{"compound": "Li2SrPbSb2", "space_group": "P-3m1", "method": "PBEsol+D3(BJ)", "hole effective mass mh* harmonically averaged over directions [mₑ]": 0.207, "median of the optical transition energies [eV]": 1.672}
{"compound": "NaAgHgGeSSe3", "space_group": "P1", "method": "TM", "remark": "doubtful", "hole effective mass mh* harmonically averaged over directions [mₑ]": 1.084}
{"compound": "Li2AlInSe4", "space_group": "I-4", "method": "PBEsol", "hole effective mass mh* harmonically averaged over directions [mₑ]": 0.579, "GH [GPa]": 15.04, "Young's modulus E in the Hill approximation [GPa]": 39.62, "elastic constant C11 [GPa]": 48.22, "elastic constant C12 [GPa]": 25.86}
{"compound": "Na4H2O2BrCl", "space_group": "Pm", "method": "LDA", "remark": "doubtful", "hole effective mass mh* harmonically averaged over directions [mₑ]": 1.067}
{"compound": "TeAsI", "space_group": "P63mc", "method": "r2SCAN", "hole effective mass mh* harmonically averaged over directions [mₑ]": 0.663}
{"compound": "CaCdF4", "space_group": "I41/amd", "method": "HSE06", "remark": "doubtful", "hole effective mass mh* harmonically averaged over directions [mₑ]": 2.879}
{"compound": "Al6N5P", "space_group": "P31m", "method": "LAK", "remark": "doubtful", "hole effective mass mh* harmonically averaged over directions [mₑ]": 0.906}
{"compound": "KLu2NbO6", "space_group": "R3", "method": "r2SCAN", "remark": "doubtful", "hole effective mass mh* harmonically averaged over directions [mₑ]": 2.571}